At the r2SCAN+rVV10//rev-vdW-DF2 level, the dissociation step *Ru(C2H5)(CO) → *Ru(C2H5) + *CO on the (0001) facet of Ru (remark: the same calculation in rev-vdW-DF2 missed its lab check) shows an energy barrier for the surface reaction from the adsorbed initial state of 0.32 eV. According to r2SCAN+rVV10//rev-vdW-DF2, the surface dissociation step NCCN(ad) → 2 CN(ad) on molybdenum(110) (remark: the same calculation in rev-vdW-DF2 missed its lab check) has an energy barrier for the surface reaction from the adsorbed initial state of 0.44 eV. At the rev-vdW-DF2 level, the decomposition of surface-bound PF2O to surface-bound PF2 and oxygen adatom on Rh(111) (remark: this method missed its lab check) shows an energy barrier for the surface reaction from the adsorbed initial state of 1.41 eV.